{"compound": "amorphous InGaZnO4", "system": "In atom (neighbours O at 2.10, 2.11, 2.15, 2.20 and 2.27 Å; nearest metal Zn at 3.03 Å; 4.53 Å from the defect) at an O vacancy (charge +1; the missing O was bonded to 2 Ga and 1 Zn; nearest metals Ga at 1.7 Å, Zn at 1.9 Å, In at 2.8 Å, Ga at 2.8 Å and In at 3.4 Å)", "method": "HSE06 on r²SCAN geometries", "remark": "not checked against measurements; a learned potential made the glass; this method's Ga and In couplings were 30 to 70% too small in two measured radicals; the isotropic part lacks core polarization; this form is never the stable one in HSE06", "isotropic ¹¹⁵In hyperfine coupling [MHz]": 109, "principal ¹¹⁵In hyperfine value (smallest in size) [MHz]": 106, "principal ¹¹⁵In hyperfine value (middle in size) [MHz]": 106, "principal ¹¹⁵In hyperfine value (largest in size) [MHz]": 114}
{"compound": "amorphous phase of In-Ga-Zn-O with 2:1:3 cation stoichiometry", "system": "O atom (bonded to 2 In and 2 Zn at 1.95 to 2.35 Å), non-defective cell, melt-quench realization 2", "method": "HSE06 on r²SCAN geometries", "remark": "such values missed their lab check; a learned potential made the glass", "quadrupole coupling C_Q of ¹⁷O [MHz]": 2.70}
{"compound": "NaAlGe", "space_group": "P4/nmm", "system": "r2SCAN structure", "method": "LAK + Boltzmann transport with a constant mean free path", "remark": "the same calculation in r2SCAN missed its lab check; so anisotropic that a polycrystal's value can lie far from the mean", "apparent carrier density from the size of the mean Hall coefficient at 295 K [×10²² cm⁻³]": 0.0372, "Hall mobility at 295 K per nm of mean free path [cm²/(V s)]": 18.1}
{"compound": "amorphous Ga-Zn mixed oxide with a molar Ga-to-Zn ratio of 2:1", "system": "O atom (bonded to 2 Ga and 1 Zn; 3.10 Å from the defect) at interstitial H (charge +1; as a hydroxyl; nearest metals Zn at 2.3 Å, Ga at 2.4 Å, Zn at 2.6 Å, Zn at 2.8 Å and Ga at 3.1 Å)", "method": "r2SCAN", "remark": "such values missed their lab check; a learned potential made the glass", "quadrupole coupling C_Q of ¹⁷O [MHz]": 4.91, "field-gradient asymmetry η": 0.62}
{"compound": "one N atom replacing one O atom in amorphous Ga-Zn oxide (Ga:Zn atomic ratio 1:5)", "system": "averaged over 3 sites where the replaced O was coordinated by 1 Ga and 2 Zn", "method": "HSE06", "remark": "a learned potential made the glass; not checked against measurements, and a related check on crystals missed", "reaction energy of filling the O vacancy (negative if favourable) (from ½N2, charge 0 when empty and -1 when filled, Fermi level at the conduction band minimum) [eV]": 0.82, "reaction energy of filling the O vacancy (negative if favourable) (from ½N2, charge +2 when empty and -1 when filled, Fermi level at the conduction band minimum) [eV]": 0.25}
{"compound": "monoclinic polymorph of HfO2 (space group P21/c)", "system": "coherent with the (111) plane of the polar phase at +1% biaxial strain, in its own most stable orientation", "method": "r²SCAN+rVV10", "mean Bader charge of Hf [e]": 2.72, "mean Bader charge of O [e]": -1.36}
{"compound": "Si(100)-(2×1) slab with one OH at the same end of every dimer in a row and one H at the opposite end", "system": "C atom (in C11H24N3Zr; bonded to 3 H and N; C-N 1.45 Å; one of 2 alike) of reacted ZrCp(NMe2)3 (turned into C11H24N3Zr (with H from the slab, on O)), at a coverage of 0.85/nm²", "method": "r²SCAN on r²SCAN+rVV10 geometries", "remark": "other products may be lower", "Bader charge of C (ground state) [e]": 0.35, "Bader charge of C (with the core hole, counting its charge) [e]": -0.80, "adsorbate's gain of Bader electrons with the core hole (which overstates the charge transfer)": 0.10, "range of the initial-state C 1s shifts over the like atoms (highest less lowest) [eV]": 0.20}
{"compound": "isolated neutral V–Tl diatomic system", "system": "ΔE = E_pair − ΣE_atom, lowest electronic state identified", "method": "scalar-relativistic ωB97M-V", "remark": "not checked against measurements", "interaction energy (0.3 Å apart) [eV]": 10356.8, "interaction energy (0.35 Å apart) [eV]": 6913.6, "interaction energy (0.4 Å apart) [eV]": 4723.7, "interaction energy (0.45 Å apart) [eV]": 3333.4, "interaction energy (0.5 Å apart) [eV]": 2423.0, "interaction energy (0.6 Å apart) [eV]": 1343.1}